Computed values

| Compound | Symmetry | Theory | Elastic shear modulus [GPa] | E [GPa] |
|---|---|---|---|---|
| GdKOF2 | Pnma, orthorhombic | r²SCAN | 31 | 80 |
| NbSc4C4 | C2/m, monoclinic | r²SCAN | 108 | 259 |
| Bi2Pt2RhTe4 | P-3m1 | r²SCAN+rVV10 | 30 | 78 |
| Ni2Co3 | P4132, cubic | r²SCAN | 81 | 215 |
| vanadyl arsenate (VO(AsO4)) | P4/n, tetragonal | r²SCAN | 38 | 87 |
| CaMgAlPN4 | I-4 | r²SCAN | 89 | 224 |
| La2PS | R-3m, rhombohedral | r²SCAN | 46 | 115 |
| Zn4B6O12Te | I-43m | r²SCAN | 88 | 228 |